First-principles data

clean Mo(110), N atom (bonded to H, and to 3 Mo of the surface) of intact adsorbed NH, θ = 0.89 nm⁻² by r2SCAN ΔSCF on r2SCAN+rVV10 geometries -> core-level N 1s binding energy (from the Fermi level, calibrated to one measured line) 397.25 eV
TiN(111), with a full layer of NH in the places of the next N, surface N atom (bonded to 3 Ti, and to Ta of the adsorbate; 0.2 Å above the adsorbate-free surface's top heavy atom) beside the adsorbed product of the step N-H* + Ta(NMe2)5 → N-Ta(NMe2)4* + HNMe2, coverage 1.08 per nm² by PBEsol ΔSCF on r2SCAN+rVV10 geometries (remark: its lab check passed, but had no case like this; an idealized termination; the product may have lower forms) -> core-level N 1s binding energy (from the Fermi level, calibrated to one measured line) 396.64 eV, core-level N 1s binding-energy shift (relative to the substrate's own line) -0.79 eV
pristine (0001) facet of β-phase Si3N4, N atom (bonded to 2 C and Ta) of intact adsorbed Ta(NtBu)(NEt2)3, θ = 0.67 nm⁻² by HSE06 ΔSCF on r2SCAN+rVV10 geometries (remark: its lab check passed, but had no case like this; the surface is metastable, as it has a lower form) -> core-level N 1s binding energy (from the vacuum level of the adsorbate-free surface, calibrated to one measured line) 404.23 eV, core-level N 1s binding-energy shift (relative to the substrate's own line) 1.57 eV
clean AlN(10-10) surface, surface N atom (bonded to 4 Al, and to W of the adsorbate; 0.8 Å below the adsorbate-free surface's top heavy atom) beside reacted W(NtBu)2(NMe2)2 (split into C10H24N3W (on Al and N) and C2H6N (on Al)), θ = 0.59 nm⁻² by PBEsol ΔSCF on r2SCAN+rVV10 geometries (remark: its lab check passed, but had no case like this; other products may be lower) -> core-level N 1s binding energy (from the vacuum level of the adsorbate-free surface, calibrated to one measured line) 401.69 eV, core-level N 1s binding-energy shift (relative to the substrate's own line) 0.34 eV